DFT results

Lu$_{4}$Se$_{3}$O$_{4}$ [Amm2] by PBEsol → ΔH$_{f}$ -2.81 eV/atom